DFT results

* monoclinic ZrO2 in P2_1/c, N_{i} defect: DFT-HSE06 (remark: a lower state may be missing; a further charge may be stable; this method missed its lab check) highest thermodynamically stable charge state 3 e
* Dy2O3 in Ia-3, Zn_{i} defect: r2SCAN with HSE06 band edges (remark: a lower state may be missing) highest thermodynamically stable charge state 2 e
* 4H-SiC, Cd_{C} defect, Wyckoff 2b site, 4-fold coordinated by Si, mean neighbour distance 1.88 Å: DFT-HSE06 (remark: a further charge may be stable) highest thermodynamically stable charge state 4 e
* gamma-InSe in R3m, interstitial Al: r2SCAN+rVV10 with HSE06 band edges (remark: a lower state may be missing; a further charge may be stable; the guest may have taken a host atom's site) highest thermodynamically stable charge state 1 e
* InAl7N8 in Cm, W on In's site, an ordered alloy: r2SCAN with HSE06 band edges highest thermodynamically stable charge state 3 e
* B-Nb2O5 in C2/c, Ge on Nb's site: r2SCAN with HSE06 band edges (remark: this method missed its lab check) highest thermodynamically stable charge state 1 e, minimum stable charge state -1 e
* B-Ta2O5 in C2/c, interstitial Cu: DFT-HSE06 (remark: a further charge may be stable; a lower state may be missing; this method missed its lab check) highest thermodynamically stable charge state 3 e, minimum stable charge state 0.00 e
* CuAu-ordered GaAlAs2 in P-4m2, Zn on Al's site, an ordered alloy: DD-RSH-CAM (remark: this method missed its lab check) highest thermodynamically stable charge state 0.00 e, minimum stable charge state -1 e
* InSb-I, Cu_{In} defect: DD-RSH-CAM (remark: a further charge may be stable; this method missed its lab check) highest thermodynamically stable charge state 0.00 e
* Cu2O in Pn-3m, Y on Cu's site: DFT-HSE06 (remark: a further charge may be stable) highest thermodynamically stable charge state 2 e, minimum stable charge state 0.00 e
* zinc-blende GaSb, Mn_{Ga} defect: r2SCAN+rVV10 with HSE06 band edges (remark: a further charge may be stable; this method missed its lab check) highest thermodynamically stable charge state 0.00 e, minimum stable charge state -1 e
* anatase (TiO2), Ge_{Ti} defect: DFT-HSE06 (remark: the carriers may be the host's own; a charge may not be stable) highest thermodynamically stable charge state 2 e
* α-GeSe, N_{i} defect: DFT-HSE06 (remark: a lower state may be missing; this method missed its lab check) highest thermodynamically stable charge state 1 e
* YAl3N4 in Cm, Ge on Al's site, an ordered alloy, on the 2a site with 4 N neighbours at a mean 1.96 Å: DD-RSH-CAM (remark: this method missed its lab check) highest thermodynamically stable charge state 1 e, minimum stable charge state -1 e
* ferroelectric LiNbO3 in R3c, As_{Nb} defect: DD-RSH-CAM (remark: the carriers may be the host's own; a charge may not be stable) highest thermodynamically stable charge state 4 e
* macedonite (PbTiO3), Na_{i} defect: DFT-HSE06 (remark: a lower state may be missing; this method missed its lab check) highest thermodynamically stable charge state 1 e, minimum stable charge state 0.00 e
* zinc-blende InAs in F-43m, Cd_{In} defect: r2SCAN+rVV10 with HSE06 band edges (remark: this method missed its lab check) highest thermodynamically stable charge state 0.00 e, minimum stable charge state -1 e
* tetragonal SnO, Ag_{Sn} defect: r2SCAN+rVV10 with HSE06 band edges (remark: this method missed its lab check) highest thermodynamically stable charge state 0.00 e, minimum stable charge state -1 e
* corundum (Al2O3), Zr_{Al} defect: DD-RSH-CAM (remark: this method missed its lab check) highest thermodynamically stable charge state 1 e, minimum stable charge state -3 e
* zinc-blende CdS in F-43m, Si on Cd's site: r2SCAN with HSE06 band edges (remark: a further charge may be stable) highest thermodynamically stable charge state 2 e, minimum stable charge state 1 e
* 2H-WSe2 in P63/mmc, Er on W's site: DFT-HSE06 (remark: not checked against measurements) highest thermodynamically stable charge state 0.00 e
* wurtzite GaN in P6_3mc, P_{i} defect: DFT-HSE06 (remark: a lower state may be missing; the guest may have taken a host atom's site; this method missed its lab check) highest thermodynamically stable charge state 5 e
* monoclinic HfO2 in P2_1/c, Si_{Hf} defect: r2SCAN with HSE06 band edges (remark: the carriers may be the host's own; a charge may not be stable) highest thermodynamically stable charge state 4 e
* GaAl7N8 in Cm, C_{i} defect, atomically ordered alloy: DFT-HSE06 (remark: a lower state may be missing; this method missed its lab check) highest thermodynamically stable charge state 4 e, minimum stable charge state -2 e